At the r²SCAN level, V2O5 (space group Fdd2) shows an electron self-trapping energy of 0.27 eV and a self-trapped electron level depth of 0.79 eV.